Rh(C2H4)2Cp adsorbed on Si-terminated MnP-type RhSi(011) (axes b < a < c)
functional: rev-vdW-DF2
shortest bond from adsorbate Rh to surface Si: 3.00 Å
longest Rh-C bond length within the adsorbate: 2.29 Å
longest C-C bond length within the adsorbate: 1.44 Å